Crystal	Space group	System	Functional	Remark	Result
Ca₅Zn₂Al	Fmmm	neutral Al monovacancy, relative to the pure elements, supercell of 32 atoms	HSE06	doubtful: it includes the strain energy of another functional's geometry	E_f 1.07 eV
AlBPSb	P3m1	-	PBEsol	-	G_H 58.02 GPa; Young's modulus (Voigt–Reuss–Hill average) 143.6 GPa; single-crystal elastic constant C11 181.0 GPa; single-crystal elastic constant C12 49.62 GPa; single-crystal elastic constant C13 33.90 GPa; single-crystal elastic constant C33 224.3 GPa
Pt7Zn2	P-31m	-	PBEsol	-	single-crystal elastic constant C33 377.8 GPa; single-crystal elastic constant C44 58.86 GPa; ω_max(Γ) of the simulation cell 207.2 cm-1; VRH Poisson's ratio 0.357; longitudinal sound velocity v_l (polycrystalline) 4.354 km s⁻¹; transverse acoustic velocity v_T in polycrystalline form 2.052 km s⁻¹
Al₃As₂Sb	Pm	neutral As monovacancy (site 1 of 4), relative to the pure elements, supercell of 48 atoms	PBEsol	-	E_f 3.47 eV